First-principles data

| Compound | Symmetry | Functional | Result |
|---|---|---|---|
| K<sub>2</sub>SrCeO<sub>4</sub> | P2/m | r2SCAN meta-GGA | nearest neighbours (Ce–O) 2.19 Å; nearest neighbours (Sr–O) 2.51 Å; nearest neighbours (K–O) 2.73 Å |
| TlBr3 | R-3 | r2SCAN+rVV10 | nearest neighbours (Tl–Br) 2.77 Å |
| BiSb<sub>5</sub> | Cc | r2SCAN+rVV10 | nearest neighbours (Sb–Sb) 2.91 Å; nearest neighbours (Bi–Sb) 3.00 Å |
| SrCa<sub>2</sub>Pd<sub>7</sub>Pt<sub>2</sub> | R-3m | r2SCAN meta-GGA | nearest neighbours (Pd–Pd) 2.68 Å; nearest neighbours (Pd–Pt) 2.69 Å; nearest neighbours (Ca–Pd) 3.09 Å; nearest neighbours (Sr–Pt) 3.14 Å |